First-principles data

TiGeSi₂O₈ (space group Pm) was studied in DFT (r2SCAN), where its me* equals 1.12 m0.
C8H18N2O4 (space group C2/m) was studied in r²SCAN+rVV10, where its me* equals 2.03 m0.
Cu₂MgCl₄ (space group Aem2) (pressurized to 2 GPa) was studied in DFT (PBEsol), where its me* equals 0.34 m0.
Within DFT (r2SCAN), Sr₂Ta₂O₇ (strontium pyrotantalate) (space group Cmc2₁) (ε = +1.5% along [010], all other strain components zero) is found to have a me* of 0.73 m0.